First-principles data

the aqueous cleavage of the Si-Si bond of SiH(SiH3)2-SiH3 (a cluster model of silicon) by OH⁻, 2 further explicit waters, etchant at 1 mol/L, associative path by ωB97M-V/SMD//B3LYP-D4 (remark: this method missed its lab check; the change with temperature is unreliable) → ΔG‡ at 80 °C (maximum rise in G from the reactants or any prior minimum) 55.6 kJ mol⁻¹, log10 k (Eyring, per bond, k in s⁻¹, 80 °C, 1 M etchant) 4.6